Calculated properties

aluminum cluster containing 6 atoms, supported on platinum(111), most stable 3D or vertical isomer by r2SCAN+rVV10 → shortest intracluster Al–Al distance 2.61 Å, minimum distance to surface Pt atoms 2.37 Å, Bader charge transfer from the cluster to the support (positive when the cluster loses electrons) 6.73 e, net spin magnetization of the cluster by Hirshfeld partitioning 0.4 μ_B, energy to detach the cluster from the support with its shape held frozen (positive if bound) 19.27 eV
gas-phase reaction MoCp2 + Si(NH2)4 → MoH(NHSi(NH2)3)Cp2, second reactant: a molecular model of an amino group; surface modeled: silicon nitride by transition-state theory with Eckart tunneling on ωB97M-V//ωB97X-D3(BJ) (remark: not checked against measurements; needs a change of spin, so may be far slower) → base-10 logarithm of the high-pressure-limit probability of reaction per collision on the singlet potential energy surface at 100 °C -15.4, base-10 logarithm of the high-pressure-limit probability of reaction per collision on the singlet potential energy surface at 200 °C -13.6, base-10 logarithm of the high-pressure-limit probability of reaction per collision on the singlet potential energy surface at 300 °C -12.4, base-10 logarithm of the high-pressure-limit probability of reaction per collision on the singlet potential energy surface at 400 °C -11.5
gaseous MoMe2, name: dimethylmolybdenum by ωB97M-V//ωB97X-D3(BJ) (remark: not checked against measurements; spin-contaminated) → E(neutral) − E(anion) with both at the neutral equilibrium geometry 0.41 eV
Si₂N₂O in non-crystalline form, one N2 molecule, passing through one cell's bottleneck, a ring of 5 Si, 4 N and 1 O, centre 1.04 Å from the closest atom of the undisturbed matrix, closest approach of guest N to host O 2.19 Å by transition-state theory on r2SCAN+rVV10 (remark: not checked against measurements; a learned potential made the glass; for the intact gas, which may also react with the glass; uncertain by an order of magnitude or more; a real film may be far more permeable) → base-10 logarithm of the gas permeability of that cell in mol/(m·s·Pa) at 25 °C in the dilute limit -126.3, base-10 logarithm of the gas permeability of that cell in mol/(m·s·Pa) at 200 °C in the dilute limit -85.4, base-10 logarithm of the gas permeability of that cell in mol/(m·s·Pa) at 400 °C in the dilute limit -64.6, base-10 logarithm of the gas permeability of that cell in mol/(m·s·Pa) at 900 °C in the dilute limit -43.5
low-density non-crystalline InGaZnO₄ (mass density 5.24 g/cm³), O atom (bonded to 2 Ga and 1 Zn; 2.84 Å from the defect) at interstitial H (charge -1; as H on metal; nearest metals Zn at 1.6 Å, In at 2.0 Å, Ga at 2.9 Å, Ga at 3.1 Å and In at 3.3 Å) by LAK on r2SCAN geometries (remark: such values missed their lab check; a learned potential made the glass; usually not the lowest form at this charge) → C_Q(¹⁷O) 4.27 MHz
gaseous BCl2(OSiMe3) by PBE0-D3(BJ) → r_min(B–Cl), centre to ligand 1.759 Å, upper end of the range of central B to ligand Cl distances 1.772 Å, R(B-O), central atom-ligand 1.321 Å, IAO partial charge of the central B atom 0.35 e, atoms-in-molecules (AIM) charge of the central B atom 2.19 e
gas-phase dissociation BH3(thf) → BH3 + THF, thf: tetrahydrofuran by CCSD(T)//ωB97X-D3(BJ) (remark: not checked against measurements) → bond cleavage energy at 0 K 0.87 eV
β-ZrF₄ (100) facet, reaction Zr* + 4 F* + 2 Zn(C2H5)2(g) → Zr vacancy + ZrF2(C2H5)2(g) + 2 ZnF(C2H5)(g) at a top Zr atom (originally bonded to 6 F), in-plane supercell area: 1.54 nm2 by r2SCAN+rVV10 (remark: this method missed its lab check on which materials etch) → ΔE_overall per atom removed 5.78 eV
alpha-quartz silicon(IV) oxide, F substitutional on O next to a F substitutional on O, charge -1, spin 1/2, about C1 symmetry, nucleus: Si with 3 O at 1.65 to 1.68 Å and 1 Si at 2.35 Å, 2.35 Å from the atom with the most spin by HSE06 hybrid DFT (remark: this charge is never the stable one; the isotropic part lacks core polarization) → isotropic part of the ²⁹Si hyperfine tensor -528 MHz, anisotropic ²⁹Si hyperfine constant b (A∥ = a + 2b) -24.3 MHz
CH dissociation (CH* → C* + H*) on Mo(110) with atomic oxygen preadsorbed at 10.7 nm⁻², periodic surface cell of 1.12 square nanometres by rev-vdW-DF2 (remark: the layer has a lower arrangement that the search missed; the layer rearranges into a higher form than its reference, and a lower one may exist) → dTS(C-H), breaking bond 1.48 Å, rigid-slab imaginary frequency at the first-order saddle point, given as a positive number 804 cm^-1, net atomic Bader charges summed over the adsorbate in the transition state -1.34 e, ΔZPE‡ (forward) -0.12 eV
AlClF adsorbed on the Al-terminated RuAl(100) surface by rev-vdW-DF2 → adsorbate net charge from Bader charge analysis -1.12 e, work function change upon adsorption at one adsorbate per 1.07 nm² 0.55 eV, wavenumber of the stiffest harmonic adsorbate mode 428 cm^-1
Te(OH)⁺ formation via neutral loss of OH from Te(OH)₂⁺ in the gas phase by ωB97M-V//ωB97X-D3(BJ) (remark: not checked against measurements) → 0 K dissociation energy 3.07 eV
amorphous BN with sp² bonding, one HF molecule, closest guest–host pair H···N at 1.45 Å, in one cell's bottleneck, bounded by a ring of 9 B plus 9 N and centred 2.15 Å from the nearest atom of the glass without the guest by PBE0-D3(BJ) on r2SCAN+rVV10 geometries (remark: not checked against measurements; the glass is a bond-switching model; for the intact gas, which may also react with the glass) → permeation barrier (highest point on the lowest-barrier path through the glass, relative to the free gas) 0.17 eV, diffusion activation energy ED (maximum along the most favourable pathway through the glass, measured from the most stable site) 0.62 eV
gas-phase reaction Sn(NMe2)2(OiPr)2 → Sn(NMe2)(OiPr)2 + NMe2 by a collision-limit estimate on r2SCAN-D4//PBE0-D3(BJ) (remark: not checked against measurements) → upper limit of log10 k∞ (k∞ in s⁻¹) at 200 °C 0.1, upper limit of log10 k∞ (k∞ in s⁻¹) at 300 °C 3.8, upper limit of log10 k∞ (k∞ in s⁻¹) at 400 °C 6.3
bare C54-phase TiSi₂(001), C atom (bonded to 3 H and Al, and to Ti of the surface; one of 3 alike) of intact adsorbed AlMe3, at a coverage of 0.64/nm² by r2SCAN on r2SCAN+rVV10 geometries (remark: the thin slab distorts; the surface is metastable, as it has a lower form; a bond of the surface opens) → ground-state QTAIM charge of C -0.80 e, q_Bader(C) with the core hole (hole charge included) -1.41 e, increase in the adsorbate's Bader electron population with the core hole (an overestimate of the charge transfer) 0.44, CLS_max − CLS_min for C 1s over like atoms (initial state) 0.19 eV
oxygen vacancy with 2 incorporated fluorine atoms near the interface of amorphous HfO₂ on amorphous InGa₃Zn₂O₈, in the amorphous HfO₂, 0.1 Å away from interface 2 by HSE06 hybrid DFT (remark: one site in one model; includes a wider rearrangement of the stack; this method missed its lab check) → +2/0 CTL referenced to the VBM of amorphous InGa₃Zn₂O₈ 1.16 eV